Calculated properties

Formula & System & Method & Remark & Result \\
\hline
F/a-SiO2 at 4.1 F atoms nm⁻² & Hf atom (in C4H12HfO4; bonded to 4 O, and to O of the surface) of reacted Hf(OMe)4 (split into C3H9HfO3 (on O) and CH3O (on Si)), coverage = 0.69/nm2 & PBEsol ΔSCF on r2SCAN+rVV10 geometries & its lab check passed, but had no case like this; one small patch, and a learned potential made the glass; the surface is metastable, as it has a lower form; its calibration, in a metal, may not carry over; other products may be lower; less sure for a transition metal in a compound & Hf 4f7/2 binding energy (referenced to the vacuum level of the adsorbate-free surface, calibrated to one measured line) 21.64 eV \\
TiO2:Zr (rutile, 1 Zr_Ti in 8 f.u.) & film orientation: (101), in-plane lattice: clamped to RuO2, space group: P-1, axes: ideal rutile cell, single domain, temperature: 0 K, fixed strain & r2SCAN+rVV10 with PBEsol's Born charges and ε∞ & this method missed its lab check; a very soft mode makes the permittivity uncertain normal to the film; functionals disagree on whether it's polar; for one orientation of the dopants; undoped rutile TiO2 comes out much too soft & average static dielectric constant 226; static dielectric constant perpendicular to the film 385; static relative permittivity along the a axis 245; static dielectric constant along b 148; static k value in the c direction 284 \\
bixbyite In2O3 & vanadium replacing In, In sublattice position coordinated by 6 O atoms, mean separation 2.19 Å, total spin magnetization 0 μB (charge state +2), 1 μB (charge state +1) & r²SCAN & - & mass-weighted displacement ΔQ between charge states +2 and +1 2.04 amu^½ Å; largest shift in atomic position between the relaxed +2 and +1 charge states 0.11 angstrom \\
[Ge(C2H3O2)(C2H4O2)(OH)3] in water & trigonal bipyramidal, singlet, ligand bound by 2 carboxyl O, protonated at carboxyl O; ligand, in any protonation state: acetate & B3LYP-D4/C-PCM with no outer waters & - & highest harmonic vibrational frequency 3784 1/cm \\
amorphous GaZnO_x (Ga/Zn = 5/1) & Ga atom (bonded to 4 O; 2.60 Å from the defect) at interstitial H (charge +1; as a hydroxyl; nearest metals Ga at 2.4 Å, Ga at 2.6 Å, Ga at 2.6 Å, Ga at 2.8 Å and Ga at 3.4 Å) & r²SCAN & such values missed their lab check; a learned potential made the glass; includes a lasting rearrangement of the glass & gallium-71 quadrupolar coupling C_Q 14.6 MHz; η_Q 0.17 \\
the reaction Ru(EtCp)(dmpd)* → Ru(cyclo[C(CH2CH2)CHCHCHCH])(dmpd)* + H* on Ru(10-11) & dmpd: 2,4-dimethylpentadienyl & harmonic transition-state theory on rev-vdW-DF2 & this method missed its lab check on barriers & log₁₀ of the forward rate constant k_f (s⁻¹) at 200 °C 4.5; log₁₀ of the forward rate constant k_f (s⁻¹) at 300 °C 5.8; log₁₀ of the forward rate constant k_f (s⁻¹) at 400 °C 6.8; log10 of the reverse rate constant in s⁻¹ at 300 °C, per site at unit coverages -24.7; log10 of the reactive sticking coefficient at 300 °C 0.0 \\
Rh(C2H5)F3* → RhF3* + C2H5* on Al/Rh-terminated RhAl(110) & - & rev-vdW-DF2 & - & d(Rh–C) at the transition state for the bond being cleaved 2.82 angstrom; imaginary frequency of the transition state (magnitude, rigid slab) 148 1/cm; q_ads(TS), net Bader charge -2.01 e; ZPE difference between transition state and initial state -0.07 eV \\
isolated neutral Xe–Lu atom pair & lowest state found, E(AB) − E(A) − E(B) & scalar-relativistic ωB97M-V & not checked against measurements & interatomic potential at 1.5 Å 47.55 eV; interatomic potential at 1.6 Å 33.69 eV; interatomic potential at 1.8 Å 17.29 eV; interatomic potential at 2 Å 9.015 eV; interatomic potential at 2.2 Å 4.700 eV; interatomic potential at 2.4 Å 2.462 eV \\
gas-phase ion-pair dissociation e⁻ + SiHI2 → SiHI⁺ + I⁻ + e⁻ & - & CCSD(T)//ωB97X-D3(BJ) & not checked against measurements & reaction threshold energy from thermochemistry at 0 K 7.64 eV \\
amorphous In-Ga-Zn oxide (In:Ga:Zn = 1:1:4) & Zn atom (bonded to 4 O; 3.58 Å from the defect) at an O vacancy holding one H (charge -1; as H on metal; the missing O was bonded to 1 Ga and 2 Zn; nearest metals Ga at 1.9 Å, Zn at 2.0 Å, Zn at 2.5 Å, Zn at 3.5 Å and Zn at 3.6 Å) & HSE06 on r2SCAN geometries & such values missed their lab check; a learned potential made the glass; metals trap two of the electrons, and in HSE06 such forms are almost never as stable as charge +1; includes a lasting rearrangement of the glass; the sign means little, as η is near 1 & ⁶⁷Zn NMR quadrupolar coupling parameter C_Q -13.5 MHz \\
β-Si3N4(0001) with 6.0 NH2 and 6.0 NH per nm² & reaction Hf-N-H* + SiH2I2 → Hf-N-SiH2I* + HI (next cycle's ligand exchange; following N-H* + HfCl4 → N-HfCl3* + HCl and then N-HfCl3* + NH3 → N-HfCl2(NH2)* + HCl and then N-HfCl2(NH2)* + NH3 → N-HfCl(NH2)2* + HCl and then N-HfCl(NH2)2* + NH3 → N-Hf(NH2)3* + HCl; the grafted Hf is bonded to one N and two NH2 of the surface), 1.50 nm² cell & transition-state theory on rev-vdW-DF2//r2SCAN+rVV10 & r2SCAN+rVV10 missed its lab check on barriers; a higher saddle may lie on the way & log10 r (r in s⁻¹ per free site), from the gas phase at 1 Torr and 400 °C 1.8; log10(k/s⁻¹) from the adsorbed state at 100 °C -6.9; log10(k/s⁻¹) from the adsorbed state at 200 °C -2.7; log10(k/s⁻¹) from the adsorbed state at 300 °C 0.0; log10(k/s⁻¹) from the adsorbed state at 400 °C 1.9 \\
polar orthorhombic (Pca21) ZrO2 with Ca on 6.25% of the cation sites and W on 6.25% of the cation sites & stress-free, one quasi-random Zr28Ca2W2O64 cell & r²SCAN & - & tr(ε^S)/3 (static, relative) 27.9; κ along the long axis a (static, fixed strain) 22.7; ε_b at fixed strain (static) 30.3; ε_c at fixed strain (static, polar axis) 30.9 \\
clean (110) surface of molybdenum & reaction Ru(EtCp)2 → Ru(EtCp)* + EtCp* (Ru(EtCp)2 = bis(ethylcyclopentadienyl)ruthenium), lateral cell area 1.12 nm², under 10 Pa of gas & transition-state theory on optB88-vdW//r2SCAN+rVV10 & r2SCAN+rVV10 missed its lab check on sticking probabilities; a higher saddle may lie on the way; crowded by its periodic images; the adsorbed molecule has a nearly broken bond; with estimated vibrations & lg(r_net / s⁻¹) per site, competing pathways excluded, T = 150 °C 4.2; lg(r_net / s⁻¹) per site, competing pathways excluded, T = 250 °C 4.1; lg(r_net / s⁻¹) per site, competing pathways excluded, T = 350 °C 4.1; lg(r_net / s⁻¹) per site, competing pathways excluded, T = 450 °C 4.1 \\
amorphous InGaZnO4 & O atom (bonded to 1 In and 2 Ga; 2.50 Å from the defect) at an O vacancy holding two H (charge +2; as one H on metal and a hydroxyl; the missing O was bonded to 3 In and 1 Ga; nearest metals In at 2.1 Å, In at 2.2 Å, Ga at 2.3 Å, In at 2.4 Å and Ga at 3.4 Å) & LAK on r2SCAN geometries & such values missed their lab check; a learned potential made the glass & NQCC C_Q for ¹⁷O 6.03 MHz \\
saddle point for the gas-phase RhCl(CO)2 + SiH2I2 → RhI(CO)2 + SiH2ClI ligand-exchange reaction & reaction path with 2S+1 = 1 & ωB97X-D3(BJ) & - & length of the Rh-Cl bond being cleaved 2.37 angstrom; MBO(Rh–Cl) for the breaking bond 0.49; length of the Si-I bond being cleaved 2.73 angstrom; MBO(Si–I) for the breaking bond 0.65; distance between the Rh and I atoms of the bond being made 2.59 angstrom; Mayer bond index for the forming Rh-I bond 0.65 \\
gaseous GeH3(NHMe) & name: (methylamino)germane & binary-encounter-Bethe (BEB) theory on Hartree-Fock orbitals with an ωB97M-V threshold & not checked against measurements & total electron-impact ionization cross section at 10 eV 0.164 Å²; total electron-impact ionization cross section at 12 eV 0.476 Å²; total electron-impact ionization cross section at 15 eV 1.46 Å²; total electron-impact ionization cross section at 20 eV 3.66 Å²; total electron-impact ionization cross section at 30 eV 6.87 Å²; total electron-impact ionization cross section at 50 eV 9.32 Å² \\